Simulation summary

ε-HfH2 (I4/mmm, tetragonal), neutral hydrogen self-interstitial (H(i)), 48-atom cell | optB86b-vdW | average DOS within approximately ±0.4 eV of the Fermi level 0.212 states/eV per atom
AuSb2 (Pa-3), As substituting for Sb, 1 in 16 | DFT-r2SCAN | average DOS within approximately ±0.4 eV of the Fermi level 0.392 states/eV per atom
IrPt3Si4 (Pm, monoclinic), neutral vacant silicon site (Va(Si)) (site 4 of 4), 32-atom cell | DFT-PBE | average DOS within approximately ±0.4 eV of the Fermi level 0.249 states/eV per atom
Ta2B (Pbcn, orthorhombic) | DFT-PBE | average DOS within approximately ±0.4 eV of the Fermi level 0.653 states/eV per atom
TiCrN2 (P4/mmm, tetragonal), neutral vacant chromium site (Va(Cr)), 32-atom cell | DFT-PBE | average DOS within approximately ±0.4 eV of the Fermi level 0.392 states/eV per atom | spin polarization P close to the Fermi level 12.81 % | total magnetic moment per cell 18.12 μ_B | highest spin moment of any atom 2.111 μ_B
WC-type TaAs, under +1.5% of biaxial strain in the (0001) plane | DFT (LDA) | average DOS within approximately ±0.4 eV of the Fermi level 0.212 states/eV per atom
CaPt5 (P6/mmm, hexagonal), substitutional strontium on the calcium site (Sr(Ca)), 1 in 6 | DFT-PBEsol | average DOS within approximately ±0.4 eV of the Fermi level 0.667 states/eV per atom
rock-salt NbC (Fm-3m, cubic) | DFT (LDA) | average DOS within approximately ±0.4 eV of the Fermi level 0.362 states/eV per atom
MnCoIn2 (P4/mmm, tetragonal) | revPBE | average DOS within approximately ±0.4 eV of the Fermi level 0.966 states/eV per atom | spin polarization P close to the Fermi level -51.59 % | highest spin moment of any atom 3.201 μ_B
Mo4MnPtNi2 (P4/mmm, tetragonal) | PBE+rVV10L | average DOS within approximately ±0.4 eV of the Fermi level 0.715 states/eV per atom
WTi3Si4 (Pmm2, orthorhombic), substitutional manganese on the titanium site (Mn(Ti)) (site 1 of 3), 1 in 12 | DFT (LDA) | average DOS within approximately ±0.4 eV of the Fermi level 0.599 states/eV per atom
Ti2GaC MAX phase, neutral vacant carbon site (Va(C)), 32-atom cell | DFT-PBEsol | average DOS within approximately ±0.4 eV of the Fermi level 0.471 states/eV per atom